- gaseous TaHCl2, name: dichlorohydridotantalum: ωB97M-V without VV10//ωB97X-D3(BJ) (remark: not checked against measurements) static electronic polarizability (α_xx + α_yy + α_zz)/3 10.9 Å³
- gas-phase reaction HfCpCl3 + SiH(NH2)3 → HfHCl3 + Si(NH2)3(cyclo[CHCHCHCHCH]), second reactant: a molecular model of a hydride on nitride; surface modeled: silicon nitride: ωB97M-V//ωB97X-D3(BJ) (remark: not checked against measurements; the saddle lies below the separated products; another of the model's groups binds in the highest saddle, which may lie too low) activation enthalpy at 298 K relative to the separated reactants on the singlet surface 130.1 kJ mol⁻¹
- the reaction 1/2 [Cu(iPr-amd)]2(g) + 3/2 [AlI3]2(g) + 11/2 H2(g) → CuAl2(s) + AlH2(iPr-amd)(g) + 9 HI(g), iPr-amd: N,N'-diisopropylacetamidinate: ωB97M(2) with measured sublimation enthalpies and rev-vdW-DF2's formation energy of the solid (remark: the same calculation in ωB97M-V missed its lab check) change in enthalpy on reaction, ΔH, at 298 K 8.85 eV
- added Ba atom in a-SiN:H (H content 20 at.%), charge 0, mean over cells: DD-PBE0 on r2SCAN geometries (remark: not checked against measurements; the glass is a bond-switching model; a lower path may be missing; may be too low, as a lower state was found) activation barrier for moving 10 Å from the ground-state site 4.05 eV
- Σ99 (7 7 10)[1-10] symmetric tilt grain boundary in bcc W: GGA-PBEsol (remark: not checked against measurements) work of separation (W_sep) 5.43 J m-2
- monoclinic HfO2 in P21/c, interstitial H next to interstitial N, net spin 0 μB at charge 0 and 1 μB at charge -1: HSE (remark: one charge is never the lowest (negative U); such values missed their lab check) reorganisation energy λ for q = 0, starting at the q = -1 equilibrium geometry 2.94 eV, Huang-Rhys parameter for charge state 0, from the relaxed geometry of charge state -1 51, effective vibrational quantum ħΩ at charge 0 along the generalized coordinate Q between charge states 0 and -1 56 meV, effective vibrational quantum ħΩ at charge -1 along the generalized coordinate Q between charge states 0 and -1 39 meV
- reaction CO* → C* + O* on Si-terminated C54-TiSi2(111) precovered with 13.2 Si per nm², 1.36 nm² cell: rev-vdW-DF2 (remark: this method missed its lab check on clean surfaces' barriers; the surface itself rearranges; the search may have missed a lower arrangement of the layer) E_TS − E_IS, with the adsorbed reactant as initial state 0.44 eV, E_a of the reverse step, with the products adsorbed apart as the reference 1.79 eV, transition-state energy relative to the gas-phase reactant -0.43 eV
- In-Ga-Zn oxide (amorphous, 3:1:1 metal atomic ratio), O atom (bonded to 2 In, 1 Ga and 1 Zn; 3.97 Å from the defect) at interstitial H (charge -1; as a hydroxyl; nearest metals In at 2.6 Å, In at 2.6 Å, In at 3.2 Å, Ga at 3.3 Å and Zn at 3.7 Å): LAK on r2SCAN geometries (remark: such values missed their lab check; a learned potential made the glass; metals trap two of the electrons, and in HSE06 such forms are almost never as stable as charge +1; the sign means little, as η is near 1) ¹⁷O quadrupolar coupling constant C_Q -1.74 MHz
- the gas-phase ion-pair formation e⁻ + CrF3 → CrF2⁺ + F⁻ + e⁻: B2GP-PLYP-D3(BJ)//ωB97X-D3(BJ) (remark: not checked against measurements) E_th (thermochemical, 0 K) 10.99 eV
- amorphous phase of Y₂Si₂O₇, reaction Si-O + H2O → Si-OH + H-O of one molecule with one Si-O bond, mean over 2 typical bonds: PBE0-D3(BJ) on r2SCAN+rVV10 geometries (remark: barely checked against measurements; a learned potential made the glass; probably about 0.2 eV too low, to judge by coupled cluster on molecules; the search is unsure in glasses with a metal; many such bonds gave no path; the molecule may have easier ways to react; at some sites a higher saddle may lie on the way) transition state energy E_TS (referenced to the free gas and pristine glass) 1.42 eV
- antipolar o-ZrO₂ (100) film (Pbca, freestanding, 12 cation layers thick), indexed on a 10.1 × 5.3 × 5.1 Å cell, bare: r2SCAN on r2SCAN+rVV10 geometries (remark: not checked against measurements) surface formation energy (mean of both faces) 1.9 J m-2, excess energy over the monoclinic bulk crystal (space group P21/c) 301.1 meV per cation, relative energy of the parent bulk polymorph, referenced to bulk monoclinic P21/c 39.8 meV per cation, magnitude of the vacuum potential step across the slab 0.01 eV
- isolated neutral Ne–S atom pair, lowest electronic state found, relative to the separate atoms: scalar-relativistic Hartree-Fock (remark: not checked against measurements) pair interaction energy at an interatomic distance of 0.35 Å 1058.5 eV, pair interaction energy at an interatomic distance of 0.4 Å 770.4 eV, pair interaction energy at an interatomic distance of 0.45 Å 583.8 eV, pair interaction energy at an interatomic distance of 0.5 Å 456.5 eV, pair interaction energy at an interatomic distance of 0.6 Å 266.3 eV, pair interaction energy at an interatomic distance of 0.7 Å 151.2 eV